DFT results

| Compound | Symmetry | Theory | Shear modulus [GPa] | Elastic modulus (E) [GPa] |
|---|---|---|---|---|
| NbLiRb2S4 | P-1, no. 2 | r2SCAN+rVV10 | 10 | 27 |
| Co2Ge | Pnma, no. 62 | r2SCAN | 86 | 226 |